DFT results

compound, system, functional, remark, result
polar orthorhombic (Pca21) Hf0.5Zr0.5O2 with Ti on 6.25% of the cation sites, "(111) epitaxial film, biaxial strain of 0%, alloy modelled by one Hf15Zr15Ti2O64 SQS, spatially uniform switching by oxygen transit through the metal planes, via Pbcm", GGA-PBEsol, not checked against measurements, "barrier height for polarization switching 140.3 meV per formula unit; E_reversed − E_initial (dopants fixed in place) 0.2 meV per formula unit; c-axis spontaneous polarization, half the polarization change on switching 67.9 μC/cm²"
lanthanum- and germanium-doped Pca2_1 Hf0.5Zr0.5O2 with the two dopants on 12.5% and 6.25% of the cation sites respectively and 3.12% of the O sites vacant for charge compensation, "unstressed, one Hf13Zr13La4Ge2O62 SQS, +P to −P along the lowest unconstrained path located, 32 f.u. switched", LDA, not checked against measurements, barrier height for polarization switching 89.2 meV per formula unit
aluminum- and cerium-doped Pca2_1 HfO2 with the two dopants on 6.25% and 3.12% of the cation sites respectively and 1.56% of the O sites vacant for charge compensation, "stress-free, single Hf29Al2CeO63 special quasirandom structure, collective polarization reversal through the Pbcm intermediate with oxygen crossing the cation planes", LDA, not checked against measurements; includes an atom's hop to another site, "barrier height for polarization switching 155.3 meV per formula unit; E_reversed − E_initial (dopants fixed in place) 16.9 meV per formula unit; c-axis spontaneous polarization, half the polarization change on switching 75.7 μC/cm²"
lanthanum- and germanium-doped Pca2_1 Hf0.5Zr0.5O2 with the two dopants on 6.25% and 3.12% of the cation sites respectively and 1.56% of the O sites vacant for charge compensation, "unstressed, a single quasi-random Zr15Hf14La2GeO63 supercell, uniform P reversal in which polar and spacer layers trade places", GGA-PBEsol, not checked against measurements; includes an atom's hop to another site, "barrier height for polarization switching 31.7 meV per formula unit; E_reversed − E_initial (dopants fixed in place) -4.8 meV per formula unit; c-axis spontaneous polarization, half the polarization change on switching 48.5 μC/cm²"